CsHSe in P21/m, #11 was studied in hybrid DFT (HSE06), where its electron effective mass equals 0.36 m_0.

Li2GeO3 (lithium metagermanate) in Imm2, #44 was studied in DFT-PBEsol, where its electron effective mass equals 0.47 m_0.

Within rVV10, an isolated sheet of CrTe2I in C2/m, #12 (N = 2 layers) (remark: doubtful) is found to have an electron effective mass of 0.68 m_0.

Within DFT (r2SCAN), BaSr2Lu2O5Te in I4mm is found to have an electron effective mass of 0.46 m_0.

LiAgScAlSe4 in I-4, #82 was studied in DFT-PBEsol, where its electron effective mass equals 0.77 m_0.

ZrBrClI2 in C2, #5 was studied in r2SCAN+D3(BJ) (remark: doubtful), where its electron effective mass equals 2.48 m_0.

LiCrSe2 in R-3m, #166 was studied in PBEsol+U+SOC, where its electron effective mass equals 0.78 m_0.

Within LAK, SrTlO2Br in P21/m, #11 is found to have an electron effective mass of 0.55 m_0.